Calculated properties

## an O vacancy with added S near the interface of amorphous SiO2 on amorphous InGaZnO4 (model 2), 0.5 Å into the amorphous InGaZnO4 from interface 1
r2SCAN results
remark: one site in one model; shallow levels aren't counted; includes a wider rearrangement of the stack
stable charge state at the VBM of amorphous InGaZnO4: 2 e
most stable charge state when EF lies at the CBM of a-InGaZnO4: 0.00 e